Relaxed structures from a DFT study of these cases:
- an O vacancy with added H near the interface of SiO2 on the polar faces of Al0.25Ga0.75N
- an O vacancy near the interface of SiO2 on the polar faces of Al0.25Ga0.75N

They can include metastable forms and reference structures, such as a clean host or a free molecule. Learned potentials proposed many of the starting structures, and made any amorphous part.

A periodic cell (Al20Ga59H7N75O72Si33, charge +2, net moment 1 μB), relaxed in r2SCAN:
266
Lattice="11.4786 0 0 -0.4415 11.4701 0 0.8757 -0.6175 24.9292" pbc="T T T"
N 2.311 8.828 0.428
N 8.524 7.185 0.509
N 4.631 11.065 0.581
N 9.43 4.162 0.7
N 3.33 5.703 0.739
N 0.19 6.43 0.706
N 5.43 7.94 0.685
N 7.237 1.92 0.847
N 6.293 4.962 0.796
N 7.789 10.33 0.845
N 1.875 0.395 0.864
N 10.374 1.122 0.932
N 4.152 2.69 0.902
N 1.052 3.378 0.859
N 10.758 9.557 0.858
Ga 4.096 9.307 1.226
Ga 3.744 0.846 1.303
Ga 8.098 5.426 1.324
Ga 1.94 7.024 1.276
Ga 10.329 7.706 1.25
Ga 7.237 8.526 1.326
Al 1.058 10.049 1.296
Ga 6.802 0.099 1.353
Ga 9.028 2.393 1.42
Ga 2.803 3.955 1.441
Ga 11.186 4.69 1.364
Al 5.031 6.204 1.428
Al 0.595 1.644 1.467
Ga 5.924 3.19 1.462
Al 9.49 10.85 1.454
N 10.297 7.72 3.224
N 4.122 9.231 3.221
N 1.118 9.98 3.208
N 6.788 0.098 3.3
N 3.737 0.86 3.272
N 0.637 1.641 3.329
N 11.192 4.688 3.303
N 8.064 5.455 3.279
N 5.023 6.229 3.305
N 1.993 7.013 3.259
N 7.176 8.488 3.268
N 9.457 10.795 3.324
N 8.991 2.409 3.36
N 5.925 3.217 3.383
N 2.828 3.994 3.365
Ga 1.964 0.329 3.884
Ga 10.337 1.123 3.948
Ga 4.145 2.654 3.946
Al 6.338 4.978 3.935
Al 3.276 5.747 3.922
Ga 0.185 6.482 3.89
Ga 8.538 7.234 3.916
Al 5.441 7.999 3.886
Al 2.399 8.761 3.892
Ga 10.798 9.503 3.877
Ga 7.673 10.283 3.93
Ga 4.585 11.029 3.918
Ga 7.221 1.885 3.969
Ga 1.05 3.428 3.961
Ga 9.418 4.206 3.952
N 1.954 0.343 5.83
N 6.342 4.975 5.827
N 3.248 5.757 5.819
N 5.431 8.033 5.792
N 2.422 8.741 5.817
N 10.79 9.516 5.826
N 10.333 1.115 5.885
N 7.207 1.845 5.91
N 4.134 2.65 5.885
N 1.012 3.443 5.891
N 9.46 4.213 5.897
N 0.203 6.453 5.861
N 8.54 7.251 5.864
N 7.638 10.315 5.888
N 4.613 11.013 5.884
Al 1.945 6.985 6.43
Al 6.776 0.093 6.488
Ga 3.716 0.843 6.485
Ga 0.634 1.622 6.485
Ga 8.995 2.398 6.474
Ga 5.911 3.19 6.496
Ga 2.801 3.959 6.461
Al 11.204 4.7 6.466
Ga 8.096 5.467 6.528
Ga 5.025 6.251 6.509
Ga 10.323 7.746 6.47
Ga 7.191 8.51 6.508
Al 4.157 9.261 6.46
Ga 1.075 10.034 6.463
Ga 9.448 10.782 6.464
N 1.947 6.962 8.33
N 6.771 0.112 8.391
N 3.688 0.886 8.443
N 0.664 1.576 8.439
N 8.992 2.384 8.41
N 2.829 3.919 8.396
N 11.202 4.673 8.353
N 10.294 7.773 8.419
N 4.196 9.237 8.375
N 1.086 10.097 8.431
N 9.456 10.771 8.412
N 5.879 3.228 8.453
N 8.053 5.446 8.487
N 5.076 6.247 8.504
N 7.149 8.482 8.474
Ga 2.399 8.759 8.92
Ga 10.333 1.102 8.982
Ga 7.207 1.91 9.019
Al 4.129 2.675 8.95
Ga 1.055 3.397 9.039
Ga 9.438 4.179 9.017
Ga 3.29 5.686 9.037
Ga 0.14 6.471 8.95
Ga 7.666 10.282 9.002
Ga 4.571 11.044 9.04
Al 1.978 0.367 9.063
Al 6.332 4.953 9.14
Ga 8.532 7.246 9.114
Ga 10.805 9.532 9.079
Al 5.435 8.008 9.155
N 4.098 2.725 10.786
N 10.31 1.122 10.934
N 0.171 6.498 10.877
N 2.379 8.685 10.853
N 7.696 10.291 10.925
N 2.004 0.391 11.019
N 7.262 1.917 11
N 1.01 3.316 10.986
N 9.457 4.103 10.953
N 3.218 5.72 11.024
N 4.549 11.024 11.041
N 6.326 4.929 11.101
N 8.551 7.245 11.06
N 10.851 9.575 11.089
Al 1.896 6.956 11.198
N 5.356 8.076 11.151
Al 9.02 2.371 11.423
Ga 6.799 0.104 11.539
Ga 3.82 1.007 11.544
Ga 11.234 4.688 11.521
Ga 9.441 10.798 11.498
Al 0.591 1.557 11.565
Ga 5.814 3.092 11.595
Ga 1.207 10.044 11.595
Ga 2.769 3.896 11.662
Ga 8.157 5.417 11.664
Ga 7.222 8.535 11.689
Al 3.955 9.329 11.658
Ga 4.984 6.214 11.809
Ga 10.347 7.736 11.762
O 5.047 1.947 13.035
O 2.635 9.766 13.095
O 11.741 1.043 13.211
H 2.804 3.774 13.179
O 7.068 0.063 13.309
H 9.392 2 13.331
O 11.386 5.147 13.263
H 10.524 7.85 13.281
O 8.677 5.203 13.375
O 7.503 8.953 13.452
O 5.003 6.01 13.631
O 9.124 11.028 13.791
Si 10.373 0.992 14.033
Si 7.501 10.429 14.066
Si 10.072 5.2 14.178
Si 5.172 2.254 14.649
O 3.277 7.693 14.551
Si 2.983 9.27 14.656
O 6.369 3.381 14.752
Si 4.134 6.357 14.946
O 4.377 10.047 14.856
O 3.705 2.717 15.145
O 10.103 3.855 15.081
O 2.98 5.238 15.226
O 10.103 6.459 15.216
O 5.571 1.001 15.575
O 10.623 1.416 15.553
O 6.884 10.47 15.568
O 1.124 3.252 15.658
Si 2.664 3.761 15.808
O 1.869 9.514 15.797
Si 5.33 10.897 15.849
O 7.73 5.564 15.882
Si 11.052 2.953 16.006
Si 7.082 4.06 16.058
O 5.019 6.6 16.323
Si 8.925 6.63 16.297
O 8.616 8.231 16.483
O 10.892 9.616 16.615
O 8.097 2.995 16.729
O 5.872 4.272 17.118
Si 0.938 9.346 17.134
Si 9.443 9.359 17.324
O 4.813 10.511 17.323
O 2.921 3.797 17.381
O 10.584 3.128 17.55
O 8.591 10.72 17.587
Si 5.552 5.771 17.652
O 9.428 6.16 17.763
O 1.045 7.888 17.876
Si 9.033 2.967 18.066
O 1.399 10.477 18.215
O 6.882 6.269 18.49
Si 3.092 4.619 18.738
O 4.348 5.646 18.713
O 8.899 1.567 18.834
O 9.826 8.874 18.827
Si 5.325 -0.452 18.857
Si 8.438 0.03 18.904
Si 8.385 5.759 18.938
O 4.424 0.894 19.04
O 1.794 5.54 19.004
O 6.853 -0.026 19.072
O 8.52 4.143 19.068
Si 1.349 7.07 19.267
Si 1.614 -0.394 19.715
O 1.979 1.179 19.808
O 3.362 3.426 19.789
O 4.429 9.772 19.812
Si 3.461 1.831 19.963
O 2.559 7.853 20.006
Si 9.881 9.816 20.158
O 8.582 10.758 20.224
O 11.131 10.829 20.157
O 8.871 6.45 20.317
O 11.541 6.918 20.258
Si 3.226 9.142 20.709
O 2.116 10.323 20.8
Si 10.155 7.123 21.048
O 9.951 8.709 21.315
O 4.092 1.747 21.45
O 5.882 -0.244 22.05
O 3.616 8.707 22.244
Si 5.064 1.056 22.476
O 10.141 6.483 22.576
O 6.281 1.948 23.14
O 6.109 8.618 23.138
O 1.605 7.241 23.21
O 5.425 4.014 23.342
O 11.558 4.224 23.283
O 10.176 1.91 23.414
O 8.895 4.175 23.35
O 2.817 4.604 23.363
O 7.427 6.209 23.427
O 1.529 0.867 23.5
O 4.78 6.474 23.478
Si 2.671 8.373 23.542
Ga 6.011 10.356 23.548
O 8.191 -0.572 23.566
O 8.672 8.31 23.588
O 10.327 10.328 23.602
O 4.104 0.5 23.688
Ga 1.258 5.518 23.686
Si 9.022 6.75 23.706
O 1.899 9.813 23.682
Si 10.272 3.454 23.817
Ga 7.164 4.205 23.791
Ga 11.262 0.574 23.881
Si 4.25 4.988 23.887
Si 6.158 7.238 23.852
Si 2.655 -0.113 24.039
Si 8.858 9.849 24.002
H 8.13 1.273 24.752
H 5.096 2.129 24.817
H 1.95 2.753 24.762
H 11.579 9.037 24.767

A periodic cell (Al20Ga59H7N75O72Si33, charge -1), relaxed in r2SCAN:
266
Lattice="11.4786 0 0 -0.4415 11.4701 0 0.8757 -0.6175 24.9292" pbc="T T T"
N 2.252 8.85 0.428
N 8.448 7.188 0.501
N 4.572 11.06 0.564
N 9.347 4.163 0.661
N 6.19 4.901 0.724
N 3.244 5.726 0.697
N 0.105 6.456 0.673
N 5.38 7.933 0.667
N 1.82 0.419 0.839
N 7.165 1.909 0.844
N 0.978 3.404 0.823
N 10.703 9.572 0.818
N 7.733 10.325 0.809
N 10.319 1.14 0.902
N 4.072 2.707 0.933
Ga 7.976 5.412 1.244
Ga 1.865 7.039 1.245
Ga 10.243 7.722 1.223
Ga 4.044 9.299 1.202
Ga 6.74 0.088 1.329
Ga 3.687 0.855 1.284
Ga 11.097 4.71 1.316
Ga 7.166 8.523 1.301
Al 0.997 10.074 1.267
Al 0.538 1.666 1.435
Ga 8.954 2.398 1.379
Ga 2.726 3.987 1.412
Al 4.965 6.18 1.362
Al 9.43 10.862 1.411
Ga 5.849 3.176 1.481
N 7.962 5.463 3.221
N 1.905 7.03 3.228
N 10.209 7.737 3.192
N 7.085 8.501 3.24
N 4.036 9.239 3.197
N 1.032 10 3.178
N 6.7 0.103 3.274
N 3.656 0.87 3.256
N 0.56 1.664 3.294
N 8.901 2.422 3.318
N 2.739 4.017 3.341
N 11.102 4.709 3.258
N 4.936 6.235 3.259
N 9.373 10.811 3.278
N 5.835 3.223 3.389
Ga 10.71 9.52 3.844
Ga 1.88 0.346 3.862
Ga 10.253 1.142 3.899
Ga 7.136 1.89 3.944
Ga 4.047 2.668 3.932
Ga 0.961 3.456 3.93
Ga 9.323 4.227 3.902
Al 6.245 4.992 3.906
Al 3.189 5.768 3.898
Ga 0.098 6.499 3.861
Ga 8.444 7.238 3.871
Al 5.348 8.004 3.858
Al 2.31 8.777 3.865
Ga 7.588 10.292 3.895
Ga 4.496 11.035 3.901
N 1.851 0.364 5.801
N 10.23 1.14 5.822
N 9.361 4.243 5.841
N 6.235 4.996 5.794
N 3.145 5.784 5.798
N 0.11 6.478 5.827
N 8.434 7.266 5.812
N 5.319 8.05 5.766
N 2.316 8.762 5.782
N 10.684 9.537 5.781
N 7.53 10.333 5.839
N 7.099 1.861 5.874
N 4.022 2.669 5.869
N 0.914 3.473 5.856
N 4.499 11.026 5.863
Ga 0.522 1.649 6.446
Ga 8.894 2.425 6.425
Al 11.101 4.726 6.436
Al 1.846 7.019 6.426
Ga 10.213 7.764 6.431
Ga 0.966 10.05 6.438
Ga 9.338 10.812 6.418
Al 6.666 0.107 6.453
Ga 3.606 0.862 6.482
Ga 5.805 3.212 6.475
Ga 2.697 3.989 6.456
Ga 7.991 5.487 6.494
Ga 4.922 6.266 6.503
Ga 7.088 8.528 6.472
Al 4.039 9.274 6.455
N 6.638 0.128 8.334
N 8.873 2.424 8.331
N 11.096 4.706 8.313
N 1.843 7.019 8.325
N 9.32 10.814 8.339
N 3.558 0.91 8.444
N 0.532 1.616 8.374
N 5.757 3.259 8.421
N 2.723 3.96 8.391
N 7.934 5.469 8.436
N 10.168 7.786 8.359
N 7.036 8.503 8.422
N 4.053 9.251 8.372
N 0.943 10.122 8.381
N 4.962 6.264 8.491
Ga 11.51 6.51 8.927
Al 1.806 0.389 9.024
Ga 10.194 1.144 8.957
Ga 7.102 1.927 8.975
Al 4.02 2.709 8.951
Ga 0.939 3.418 9.013
Ga 9.321 4.201 8.989
Ga 2.241 8.824 8.998
Ga 10.644 9.561 9.03
Ga 7.543 10.314 8.961
Ga 4.462 11.05 9.031
Al 6.232 4.975 9.134
Ga 3.167 5.737 9.061
Ga 8.415 7.26 9.086
Al 5.328 8.03 9.131
N 3.991 2.733 10.804
N 11.533 6.547 10.835
N 1.792 0.43 10.937
N 10.16 1.178 10.86
N 7.137 1.931 10.883
N 0.909 3.353 10.945
N 9.347 4.148 10.89
N 2.169 8.806 10.947
N 7.537 10.332 10.859
N 8.422 7.255 11.024
N 10.613 9.591 10.956
N 4.411 11.023 11.043
N 6.245 4.952 11.096
N 3.099 5.786 11.059
N 5.269 8.087 11.081
Ga 3.594 0.962 11.322
Al 1.755 7.035 11.273
Ga 11.12 4.726 11.443
Ga 6.671 0.165 11.526
Al 8.871 2.416 11.539
Ga 9.274 10.872 11.482
Al 0.383 1.62 11.593
Ga 5.752 3.099 11.576
Ga 7.125 8.582 11.643
Ga 2.647 3.924 11.669
Ga 8.107 5.432 11.697
Ga 10.203 7.795 11.708
Al 3.866 9.278 11.704
Ga 0.854 10.142 11.717
Ga 4.917 6.257 11.795
O 5.275 2.099 13.083
H 8.881 2.393 13.112
H 2.759 3.772 13.183
O 11.504 5.127 13.171
H 10.454 7.855 13.22
O 7.098 0.056 13.262
O 3.138 9.131 13.295
O 8.818 5.319 13.379
O 7.567 8.995 13.377
O 0.413 10.624 13.473
O 9.257 11.059 13.522
O 5.103 6.236 13.621
Si 11.31 0.409 13.716
Si 7.66 10.495 13.957
Si 10.224 5.089 14.136
Si 5.438 2.332 14.671
O 6.571 3.506 14.85
O 10.309 3.645 14.905
Si 3.337 9.184 14.898
O 4.472 10.318 15.026
Si 4.494 6.328 15.11
O 11.284 1.154 15.18
O 3.956 2.716 15.196
O 3.268 5.253 15.233
O 10.395 6.267 15.267
O 3.85 7.765 15.417
O 1.381 3.281 15.478
O 7.137 10.532 15.503
O 5.928 1.138 15.641
Si 11.357 2.714 15.703
Si 2.893 3.774 15.767
O 2.045 9.471 15.858
Si 5.621 11.025 15.895
O 8.122 5.338 16.076
Si 7.399 3.869 16.185
O 5.557 6.191 16.358
Si 9.266 6.479 16.381
O 8.87 8.066 16.529
O 8.408 2.708 16.683
O 11.048 9.594 16.698
Si 1.117 9.345 17.173
O 10.92 2.769 17.285
O 3.065 3.806 17.358
O 6.308 3.969 17.396
Si 9.615 9.238 17.387
O 5.247 10.62 17.415
O 8.652 10.518 17.688
Si 5.939 5.498 17.783
Si 9.431 2.719 17.949
O 9.824 6.113 17.857
O 1.197 7.913 17.988
O 1.578 10.512 18.227
O 7.249 6.034 18.628
Si 3.309 4.59 18.722
O 4.642 5.522 18.737
O 9.289 1.386 18.836
O 9.024 3.95 18.949
O 10.029 8.768 18.89
Si 5.592 -0.43 18.968
Si 8.655 -0.082 19.009
O 2.053 5.56 19.001
Si 8.788 5.56 18.971
O 4.619 0.863 19.143
O 7.091 0.039 19.319
Si 1.572 7.059 19.332
Si 1.812 -0.399 19.738
O 3.512 3.397 19.771
O 4.654 9.732 19.824
O 2.176 1.168 19.906
O 2.798 7.839 20.039
Si 3.666 1.825 20.054
Si 10.116 9.71 20.213
O 11.339 10.757 20.192
O 8.806 10.632 20.319
O 9.207 6.222 20.383
O 11.819 6.815 20.392
Si 3.441 9.145 20.739
O 2.329 10.315 20.797
Si 10.401 7.008 21.141
O 10.212 8.6 21.361
O 4.341 1.887 21.515
O 5.766 -0.268 22.087
O 3.704 8.708 22.295
Si 5.236 1.147 22.605
O 10.224 6.44 22.692
O 6.19 8.624 23.134
O 5.315 4.163 23.225
O 1.57 7.31 23.199
O 8.754 4.097 23.343
O 11.491 4.214 23.277
O 2.725 4.718 23.312
O 6.433 1.925 23.378
O 10.144 1.904 23.363
O 7.417 6.256 23.386
O 8.171 -0.561 23.539
O 1.514 0.889 23.464
O 4.689 6.595 23.507
O 8.757 8.331 23.522
Si 2.682 8.4 23.537
Ga 5.989 10.351 23.522
O 1.953 9.869 23.633
O 10.307 10.359 23.583
O 4.101 0.642 23.731
Ga 6.994 3.716 23.714
Ga 1.15 5.576 23.651
Si 8.972 6.753 23.689
Si 10.177 3.451 23.774
Si 4.176 5.076 23.825
Si 6.152 7.226 23.819
Ga 11.248 0.599 23.853
Si 2.675 -0.053 24.008
Si 8.836 9.86 23.966
H 7.996 1.264 24.748
H 1.882 2.78 24.726
H 11.526 9.044 24.726
H 5.035 2.143 24.849

A periodic cell (Al20Ga59H7N75O72Si33, charge +3), relaxed in r2SCAN:
266
Lattice="11.4786 0 0 -0.4415 11.4701 0 0.8757 -0.6175 24.9292" pbc="T T T"
N 8.502 7.184 0.497
N 2.304 8.839 0.457
N 4.633 11.07 0.598
N 9.413 4.156 0.712
N 3.304 5.718 0.737
N 0.168 6.444 0.729
N 5.43 7.938 0.694
N 6.25 4.897 0.771
N 7.793 10.33 0.849
N 1.883 0.41 0.888
N 7.236 1.905 0.895
N 1.04 3.391 0.88
N 10.761 9.57 0.863
N 10.38 1.13 0.951
N 4.143 2.699 0.984
Ga 10.3 7.716 1.234
Ga 4.101 9.305 1.214
Ga 3.752 0.848 1.316
Ga 8.041 5.411 1.258
Ga 1.931 7.034 1.272
Ga 7.224 8.521 1.308
Al 1.06 10.062 1.295
Ga 6.799 0.085 1.361
Ga 9.024 2.39 1.426
Ga 2.794 3.978 1.442
Ga 11.162 4.698 1.359
Al 5.028 6.18 1.384
Al 0.598 1.651 1.48
Ga 5.921 3.171 1.518
Al 9.49 10.857 1.457
N 10.281 7.727 3.227
N 4.114 9.23 3.235
N 1.106 9.986 3.226
N 6.783 0.09 3.33
N 3.731 0.853 3.307
N 11.178 4.688 3.32
N 8.044 5.45 3.263
N 5.015 6.224 3.294
N 1.981 7.017 3.27
N 7.166 8.491 3.27
N 9.449 10.802 3.342
N 0.629 1.641 3.357
N 8.985 2.401 3.389
N 5.92 3.203 3.442
N 2.816 3.996 3.389
Ga 1.959 0.328 3.888
Ga 4.13 2.649 3.95
Ga 9.395 4.211 3.934
Al 6.324 4.98 3.922
Al 3.27 5.755 3.909
Ga 0.175 6.49 3.867
Ga 8.52 7.227 3.886
Al 5.429 7.994 3.868
Al 2.392 8.762 3.884
Ga 10.787 9.503 3.869
Ga 7.667 10.273 3.925
Ga 4.577 11.019 3.921
Ga 10.332 1.124 3.958
Ga 7.218 1.872 3.985
Ga 1.041 3.433 3.959
N 6.325 4.974 5.832
N 3.239 5.763 5.824
N 5.418 8.033 5.8
N 2.411 8.742 5.824
N 10.775 9.516 5.837
N 1.948 0.343 5.86
N 10.33 1.113 5.938
N 4.126 2.64 5.91
N 1.008 3.437 5.917
N 9.443 4.209 5.911
N 0.195 6.459 5.858
N 8.523 7.249 5.855
N 7.631 10.309 5.91
N 4.603 11.007 5.912
N 7.205 1.838 5.953
Ga 2.808 3.967 6.439
Al 11.194 4.71 6.43
Al 1.935 6.991 6.422
Ga 10.303 7.737 6.443
Ga 1.065 10.024 6.446
Al 6.765 0.079 6.487
Ga 3.713 0.835 6.494
Ga 0.641 1.618 6.485
Ga 8.985 2.402 6.477
Ga 5.899 3.193 6.484
Ga 8.074 5.474 6.501
Ga 5.014 6.252 6.497
Ga 7.178 8.501 6.496
Al 4.139 9.256 6.463
Ga 9.434 10.767 6.464
N 11.198 4.687 8.324
N 1.938 6.97 8.342
N 6.756 0.093 8.411
N 2.846 3.928 8.39
N 10.264 7.758 8.403
N 4.169 9.232 8.4
N 1.062 10.087 8.416
N 3.683 0.87 8.49
N 0.672 1.571 8.528
N 8.983 2.381 8.483
N 5.869 3.225 8.47
N 8.029 5.452 8.472
N 5.068 6.243 8.51
N 7.133 8.477 8.49
N 9.437 10.76 8.461
Ga 10.33 1.085 8.919
Ga 0.129 6.487 8.924
Ga 7.161 1.889 8.991
Al 4.121 2.671 8.958
Ga 1.074 3.453 8.961
Ga 9.433 4.231 8.957
Ga 3.285 5.699 9.031
Ga 2.363 8.772 8.96
Ga 7.633 10.263 9.006
Al 1.987 0.304 9.07
Al 6.322 4.956 9.137
Ga 8.513 7.236 9.113
Al 5.412 7.999 9.149
Ga 10.813 9.49 9.063
Ga 4.567 11.02 9.055
N 4.097 2.714 10.812
N 1.043 3.385 10.918
N 9.464 4.145 10.893
N 0.147 6.511 10.857
N 2.284 8.737 10.888
N 7.258 1.886 11.012
N 3.203 5.739 11.037
N 10.815 9.525 11.041
N 7.671 10.292 10.977
N 1.974 0.365 11.09
N 10.34 1.141 11.067
N 6.326 4.924 11.12
N 8.517 7.221 11.081
N 5.326 8.074 11.136
N 4.563 11.01 11.116
Al 0.641 1.637 11.197
Al 9.007 2.416 11.162
Al 1.871 6.989 11.173
Ga 9.464 10.771 11.334
Ga 3.799 0.983 11.51
Ga 11.237 4.716 11.455
Ga 6.806 0.097 11.58
Ga 5.822 3.097 11.585
Ga 2.781 3.926 11.668
Ga 8.159 5.396 11.706
Ga 7.179 8.501 11.676
Al 3.895 9.294 11.663
Ga 4.971 6.227 11.807
Ga 10.319 7.723 11.752
Ga 1.049 10.068 11.929
O 5.205 1.902 13.041
O 2.718 9.572 13.132
H 2.816 3.724 13.18
O 11.467 5.034 13.208
H 10.472 7.773 13.284
O 7.47 0.033 13.428
O 8.745 5.005 13.385
O 7.364 8.856 13.47
O 5.017 6.138 13.637
O 0.148 10.628 13.598
H 7.049 0.673 14.04
Si 10.173 4.856 14.13
Si 7.601 10.149 14.339
Si 5.272 2.294 14.632
O 9.167 10.523 14.571
O 10.263 3.311 14.702
O 6.402 3.472 14.694
Si 3.042 9.282 14.717
O 4.306 10.265 14.826
O 3.384 7.738 14.906
Si 10.722 10.924 14.866
Si 4.237 6.356 15.03
O 3.816 2.628 15.19
O 3.124 5.179 15.243
O 10.283 5.997 15.299
O 11.273 0.958 15.429
O 5.899 1.03 15.455
O 1.271 3.162 15.502
Si 11.264 2.578 15.748
O 6.716 10.256 15.675
Si 2.765 3.708 15.81
O 1.92 9.659 15.828
O 7.817 5.536 15.898
Si 5.263 10.945 15.916
Si 7.158 4.04 16.027
Si 9.105 6.48 16.274
O 8.917 8.136 16.285
O 10.953 9.882 16.336
O 5.184 6.498 16.368
O 8.207 2.934 16.55
O 5.986 4.157 17.14
Si 9.5 9.357 17.18
Si 1.034 9.483 17.161
O 10.697 2.848 17.251
O 4.592 10.707 17.337
O 2.943 3.72 17.391
O 8.548 10.625 17.424
Si 5.648 5.648 17.703
O 9.528 6.199 17.795
O 1.028 8.011 17.828
Si 9.176 2.838 17.861
O 1.304 10.644 18.239
O 6.984 6.114 18.534
O 8.973 1.455 18.646
O 10.117 9.014 18.62
Si 3.092 4.599 18.729
O 4.409 5.549 18.713
Si 8.431 -0.044 18.769
O 1.82 5.599 18.827
Si 5.281 -0.377 18.911
O 6.853 -0.051 18.921
O 8.748 4.026 18.882
Si 8.507 5.635 18.923
O 4.455 0.982 19.19
Si 1.374 7.102 19.205
Si 1.616 -0.331 19.823
O 4.428 9.792 19.788
O 3.27 3.474 19.856
O 2.619 7.854 19.893
O 2.051 1.2 20.045
O 8.574 10.638 20.043
Si 9.947 9.81 20.07
Si 3.522 1.912 20.168
O 11.592 6.916 20.218
O 11.12 10.894 20.236
O 8.973 6.283 20.312
Si 3.252 9.115 20.697
O 2.091 10.24 20.785
Si 10.201 7.053 21.042
O 9.922 8.645 21.151
O 4.3 1.954 21.572
O 5.79 -0.212 22.073
O 3.624 8.634 22.197
Si 5.245 1.19 22.625
O 10.144 6.483 22.577
O 5.375 4.209 23.24
O 6.136 8.657 23.167
O 11.493 4.278 23.301
O 1.561 7.31 23.25
O 10.204 1.916 23.407
O 6.452 1.952 23.4
O 8.799 4.125 23.407
O 2.768 4.699 23.358
O 7.412 6.274 23.396
O 1.564 0.877 23.512
Si 2.714 8.372 23.547
Ga 6.03 10.402 23.515
O 8.219 -0.552 23.564
O 4.679 6.624 23.554
O 8.757 8.341 23.556
O 10.355 10.35 23.603
Ga 7.036 3.732 23.746
Ga 1.207 5.568 23.7
Si 8.972 6.754 23.681
O 2.044 9.866 23.667
O 4.15 0.652 23.77
Si 10.223 3.463 23.817
Si 6.157 7.25 23.84
Ga 11.295 0.593 23.891
Si 4.218 5.082 23.858
Si 8.881 9.866 24
Si 2.731 -0.055 24.055
H 8.079 1.264 24.798
H 1.943 2.76 24.782
H 11.578 9.051 24.77
H 5.117 2.13 24.899
